{"compound": "monoclinic HfO2", "system": "Mg interstitial defect, charge state +2, free-carrier scattering neglected, defect concentration 1 × 10²⁰ cm⁻³, directionally averaged", "method": "r2SCAN + T-matrix and Boltzmann transport", "remark": "this method missed its lab check on dopants that give free carriers; the defect's scattering is probably a little low; the host's anharmonic force constants fit less well than usual", "lattice thermal conductivity at 300 K (with only the defect's force-constant change, as if it had no mass) [W/(m K)]": 10.8}
{"compound": "argutite (GeO2)", "system": "Pt on the Ge site, charge +1, spin 1/2, about D2h symmetry, nucleus: Pt with 6 O at 1.91 to 1.95 Å, part of the defect and with the most spin", "method": "DD-PBE0 on HSE06 geometries", "net spin on the atom (in its Voronoi cell) [electrons]": 0.437}
{"compound": "amorphous 1:2:1 indium-gallium-zinc oxide", "system": "Ga atom (bonded to 5 O; to 4 O without the defect; 2.51 Å from the defect) at interstitial H (charge +1; as a hydroxyl; nearest metals Ga at 2.5 Å, Ga at 2.5 Å, Zn at 2.9 Å, In at 3.0 Å and In at 3.9 Å)", "method": "LAK on r2SCAN geometries", "remark": "such values missed their lab check; a learned potential made the glass; the sign means little, as η is near 1", "quadrupole coupling C_Q of ⁷¹Ga [MHz]": -20.6}
{"compound": "cubic BAs", "system": "Si on the B site next to the B vacancy, minimum-energy geometry along the jump path", "method": "DFT-r2SCAN", "remark": "not checked against measurements", "lowest principal value of the elastic dipole (positive if it expands the crystal) (charge -2, Fermi level at the valence band top) [eV]": 8.3, "middle principal value of the elastic dipole (positive if it expands the crystal) (charge -2, Fermi level at the valence band top) [eV]": 10.8, "highest principal value of the elastic dipole (positive if it expands the crystal) (charge -2, Fermi level at the valence band top) [eV]": 11.0}
{"compound": "A-La2O3", "system": "Al on the La site next to N on the O site, charge +2, spin 1/2, on the O site with 4 La at a mean 2.39 Å, about C1 symmetry, nucleus: O with 5 La at 2.42 to 2.98 Å, 3.14 Å from the atom with the most spin", "method": "DFT-HSE06", "principal ¹⁷O hyperfine value (smallest in size) [MHz]": -2.26, "principal ¹⁷O hyperfine value (middle in size) [MHz]": -2.30, "principal ¹⁷O hyperfine value (largest in size) [MHz]": -13.3, "core-polarization part of the isotropic ¹⁷O hyperfine coupling [MHz]": 3.06}
{"compound": "a-Ga-Zn-O (cation ratio Ga:Zn = 2:1)", "system": "Ga atom (neighbours O at 1.85, 1.91, 1.96 and 2.14 Å; nearest metal Ga at 2.79 Å; 1.73 Å from the defect) with the most spin in its sphere at an O vacancy (charge +1; the missing O was bonded to 2 Ga and 1 Zn; nearest metals Ga at 1.7 Å, Zn at 2.3 Å, Ga at 3.1 Å, Ga at 3.3 Å and Ga at 3.4 Å)", "method": "LAK on r2SCAN geometries", "remark": "not checked against measurements; a learned potential made the glass; it may ionize in a larger cell; the isotropic part lacks core polarization; this form is never the stable one in HSE06", "isotropic ⁶⁹Ga hyperfine coupling [MHz]": 2962, "principal ⁶⁹Ga hyperfine value (smallest in size) [MHz]": 2898, "principal ⁶⁹Ga hyperfine value (middle in size) [MHz]": 2899, "principal ⁶⁹Ga hyperfine value (largest in size) [MHz]": 3090}
{"compound": "the gas-phase protolysis GaF2I + HI → GaFI2 + HF", "method": "PW6B95-D3(BJ)//ωB97X-D3(BJ)", "remark": "the same calculation in ωB97M-V missed its lab check on activation energies", "activation enthalpy at 298 K (from separated reactants, singlet path) [kJ/mol]": -18.4}
{"compound": "added Ir atom in a-La2Si2O7", "system": "charge state q = +1, arithmetic mean over cells", "method": "PBEsol on r2SCAN geometries", "remark": "not checked against measurements; a learned potential made the glass; a lower path may be missing", "barrier to migrate 10 Å from its lowest site [eV]": 2.76}
{"compound": "Zn-Zr co-doped wurtzite Al0.75Sc0.25N with 2.08% Zn and 2.08% Zr on the cation sites", "system": "zero external stress, single Al34Sc12ZrZnN48 SQS cell, concerted ferroelectric switching via layered hexagonal geometry", "method": "DFT-PBEsol", "remark": "not checked against measurements", "switching barrier [meV per formula unit]": 81.4, "energy of the reversed state relative to the start, with the dopants left in place [meV per formula unit]": 5.8, "spontaneous polarization (half the charge switched along c) [μC/cm²]": 114.1}
{"compound": "the gas-phase ion-pair formation e⁻ + La(NH2)(OiPr)2 → La(NH2)(OiPr)⁺ + OiPr⁻ + e⁻", "method": "B2GP-PLYP-D3(BJ)//ωB97X-D3(BJ)", "remark": "not checked against measurements", "thermochemical threshold energy at 0 K [eV]": 7.77}
{"compound": "GaAs", "space_group": "F-43m", "system": "As_Ga at the Ga core of the Lomer edge dislocation, Burgers vector 1/2⟨110⟩, line along ⟨110⟩, glide plane (001), core structure: 5/7 ring, one defect per 16.0 Å of line", "method": "DFT-r2SCAN", "remark": "the crystal between the cell's cores is strongly sheared", "distance from As to its nearest atom (in the bulk, charge +1) [Å]": 2.55, "Löwdin charge of As (in the bulk, charge +1) [e]": 0.22, "Hirshfeld moment of As (in the bulk, charge +1) [μB]": 0.07}
{"compound": "NiSi2", "space_group": "Fm-3m", "system": "fluorite-type structure, in tension along [110], other stresses relaxed", "method": "DFT-r2SCAN", "transverse strain (along [001], at 15% tensile strain) [%]": -6.1}
{"compound": "PtAl2", "space_group": "Fm-3m", "system": "P_i diffusion, ground state P on a Pt site with the Pt atom pushed out, 1 bar each of PH3 and H2, dilute limit, no compound formation", "method": "RPBE + harmonic transition-state theory on rescaled r2SCAN geometries and vibrations", "remark": "not checked against measurements; the lowest interstitial has a host atom off its site, which may take a high barrier to reach; in the undisturbed crystal it would dissolve less, bind to vacancies much more strongly and perhaps move faster; reaching this path from the most stable site may cost more; beyond the dilute limit, so only a formal value", "log10 of the permeability in atoms/(m s) (400 °C)": 7.6, "log10 of the permeability in atoms/(m s) (800 °C)": 13.8}
{"compound": "an intermediate of the gas-phase silylation RuF5 + Si2Cl6 → Ru(SiCl3)F4 + SiCl3F", "system": "quartet, whose only reacting bonds are the old Ru-F and the new Si-F", "method": "r2SCAN-D4//ωB97X-D3(BJ)", "remark": "not checked against measurements", "enthalpy at 298 K relative to the separated reactants [kJ/mol]": -90.8}
{"compound": "bilayer of GaSe-type Ga2SSe (S-Ga-Ga-Se from the bottom) on GaSe in AbbA BaaB stacking", "system": "stacking sequence read from the bottom up, capital letters denote anions, lattice-matched by strain", "method": "rev-vdW-DF2", "remark": "not checked against measurements", "electrostatic potential step (vacuum above minus below) [mV]": 235.5, "interlayer shear mode of rigid layers [cm-1]": 13.1, "interlayer breathing mode of rigid layers [cm-1]": 26.8}
{"compound": "adsorbate-free Ir(111)", "system": "O atom (bonded to 3 Ir of the surface) of the adsorbed product of the step OH* → O* + H* (earlier: OH is adsorbed alone), adsorbed at an areal density of 0.98/nm²", "method": "RPBE ΔSCF on r2SCAN+rVV10 geometries", "remark": "the product may have lower forms", "core-level O 1s binding energy (from the Fermi level, calibrated to one measured line) [eV]": 530.28}
{"compound": "adsorbate-free Pt(111)", "system": "C atom (in C3NiO3; bonded to O and Ni) of the adsorbed product of the step Ni(CO)4 → Ni(CO)3* + CO*, adsorbed at an areal density of 0.94/nm²", "method": "PBEsol ΔSCF on r2SCAN+rVV10 geometries", "remark": "its lab check passed, but had no case like this; the program warned about the relaxation's electronic state; the product may have lower forms", "core-level C 1s binding energy (from the Fermi level, calibrated to one measured line) [eV]": 286.06}
{"compound": "bare TiN(100)", "system": "N atom (in C2H6N; bonded to 2 C, and to Ti of the surface) of the adsorbed product of the step ZrCp(NMe2)3 → Zr(C5H5)(NMe2)2* + NMe2*, coverage 0.86 per nm²", "method": "r2SCAN on r2SCAN+rVV10 geometries", "remark": "the program warned about the relaxation's electronic state; the product may have lower forms; the hole is probably overscreened in this small cell", "Bader charge of N (with the core hole, counting its charge) [e]": -1.19, "adsorbate's gain of Bader electrons with the core hole (which overstates the charge transfer)": 0.60}
{"compound": "fluorinated bixbyite In2O3(111), with 10.1 F per nm²", "system": "etch step *InF3 + *O + HF(g) + H2O(g) → *InF3-F + *O-H + H2O(g) (HF splitting its H-F bond over InF3 and O, with H2O as the proton's relay), at a site with one In that starts bonded to O at 2.09, O at 2.17, O at 2.29, F at 2.11, F at 2.16 and F at 2.24 Å, 1.78 nm² cell", "method": "HSE06-D3(BJ)//r2SCAN+rVV10", "remark": "a surface atom is also pulled from its site; one edge is a state of the slab's back; the surface has many forms, and lower ones may exist", "calculated gap of the thin slab with its surface states (after the step, with any gaseous product gone) [eV]": 2.54, "highest occupied level of the slab (after the step, with any gaseous product gone, relative to vacuum) [eV]": -8.37, "lowest unoccupied level of the slab (after the step, with any gaseous product gone, relative to vacuum) [eV]": -5.83}
{"compound": "Zr", "space_group": "P63/mmc", "system": "Sc diffusing by the vacancy mechanism, substitutional on the Zr site, paired with V_Zr", "method": "PBEsol on r2SCAN geometries", "remark": "not checked against measurements", "migration barrier (within the (001) plane) [eV]": 0.60, "upper bound on the migration barrier (in all three dimensions) [eV]": 0.63, "top of the highest hop in which the guest moves (above the lowest guest-vacancy pair) [eV]": 0.60, "solute-vacancy binding energy (positive if they attract) [eV]": -0.01}
{"compound": "amorphous Ga-Zn oxide (Ga:Zn = 1:5)", "system": "O atom (bonded to 5 Zn; 2.00 Å from the defect) at an O vacancy (charge +2; the missing O was bonded to 4 Zn; nearest metals Zn at 1.9 Å, Zn at 2.0 Å, Zn at 2.3 Å, Zn at 2.4 Å and Ga at 2.9 Å)", "method": "LAK on r2SCAN geometries", "remark": "such values missed their lab check; a learned potential made the glass; the sign means little, as η is near 1", "quadrupole coupling C_Q of ¹⁷O [MHz]": -1.63}
{"compound": "P21/c monoclinic phase of HfO2 with Sc dopants on 9.38% of cation sites and V co-dopants on 9.38%", "system": "zero stress, one Hf26Sc3V3O64 special quasirandom structure (SQS)", "method": "DFT-r2SCAN", "remark": "not checked against measurements", "shortest edge of the pseudocubic cell [Å]": 5.085, "middle edge of the pseudocubic cell [Å]": 5.120, "longest edge of the pseudocubic cell [Å]": 5.323}
{"compound": "acetic acid adsorbed on bare tetragonal SrTiO3(001), TiO2-ended", "system": "coverage 0.83 per nm², reacted: split into C2H3O2 (on Ti) and H (on O), 1 O-H bond opened", "method": "RPBE-D3//r2SCAN+rVV10", "remark": "the real surface's reconstruction is left out; other products may be lower", "reactive adsorption energy from the gas (negative if exothermic) [eV]": -1.92}
{"compound": "O_i near the interfaces of HfO2 with a SiO2 interlayer on Si(001)", "system": "0.1 Å into the amorphous SiO2 from interface 2, the first interface of SiO2 with HfO2, bonded to 1 Hf + 1 O + 1 Si at charge 0, bonded to 1 Hf + 1 Si at charge -2", "method": "HISS", "remark": "one site in one model; shallow levels aren't counted; the defect moves or rebonds away from this site; its depth differs with its charge", "stable charge across the gap of Si [e]": -2}